Task: estimate the r²SCAN result for a Co-on-Pd substitution (next to 2 Au and 10 Pd) in Pd$_7$Au (Fm$\bar{3}$m, #225) (3.57% Co-doped).
Answer: a-axis lattice constant 7.862 Å, average bond length at the dopant site (12 nearest neighbors) 2.743 Å and volume change per atom -0.431 %

Task: estimate the r²SCAN result for a Ba-on-K substitution in KH$_3$O$_2$ (P2$_1$/c, #14) (1 in every 8 substituted).
Answer: a-axis lattice constant 5.901 Å, b-axis length 5.928 Å, c 7.903 Å, average bond length at the dopant site (18 nearest neighbors) 2.942 Å and volume change per atom 5.942 %

Task: estimate the HSE result for MgCu$_2$SiS$_3$Se (Cm, #8).
Answer: a-axis lattice constant 5.480 Å, b-axis length 5.479 Å and c 6.493 Å

Task: estimate the GGA-PBEsol result for MnCo$_3$Ga$_2$ (Cmmm, #65).
Answer: a-axis lattice constant 3.969 Å, b-axis length 11.89 Å, c 2.881 Å, crystallographic density D$_x$ 9.068 g/cm³, mean NN distance 2.429 Å and closest atom–atom distance 2.407 Å

Q: What does GGA-PBEsol give for I substituting for Te (5-fold site) in Ge2SbTe4 (P-1) (1 in 20)?
A: The a-axis lattice constant is 4.068 Å, the b-axis length is 7.143 Å, the c is 8.285 Å, the average bond length at the dopant site (5 nearest neighbors) is 3.207 Å and the volume change per atom is 1.717 %.

Task: estimate the HSE result for GeSi$_2$ (I4$_1$/amd, #141).
Answer: a-axis lattice constant 3.899 Å, c 16.52 Å, crystallographic density D$_x$ 3.405 g/cm³, mean NN distance 2.375 Å and smallest separation between two non-hydrogen atoms 2.362 Å

Task: estimate the r²SCAN result for In substituting for Ti in TiSnS2Se2 (Imm2) (1 in 6).
Answer: a-axis lattice constant 7.220 Å, b-axis length 7.525 Å, c 10.63 Å, average bond length at the dopant site (6 nearest neighbors) 2.698 Å and volume change per atom 1.456 %

Task: estimate the r²SCAN result for CsY$_2$TlSe$_4$ (P$\bar{6}$m2, #187).
Answer: a-axis lattice constant 4.203 Å, c 16.12 Å, crystallographic density D$_x$ 5.597 g/cm³, mean NN distance 3.031 Å and closest atom–atom distance 2.888 Å

Q: What does r2SCAN+rVV10 give for a Nb-on-Sn substitution (site 2 of 3) in Sn$_3$GeS$_3$Se$_5$ (P3m1, #156) (1 in every 12 substituted)?
A: The a-axis lattice constant is 3.711 Å, the c is 24.37 Å, the average bond length at the dopant site (6 nearest neighbors) is 2.560 Å and the volume change per atom is -0.068 %.

Task: estimate the r²SCAN result for an In-on-Al substitution in BiRu$_2$AlO$_6$ (R3, #146) (1 in every 4 substituted).
Answer: a-axis lattice constant 5.302 Å, c 14.26 Å, average bond length at the dopant site (6 nearest neighbors) 2.169 Å and volume change per atom 2.035 %

Q: What does r²SCAN give for Cr$_2$Co (I4/mmm, #139)?
A: The a-axis lattice constant is 2.423 Å and the c is 11.12 Å.

Task: estimate the r²SCAN result for MgRh$_4$Al$_3$ (P4/mmm, #123).
Answer: a-axis lattice constant 4.234 Å and c 6.007 Å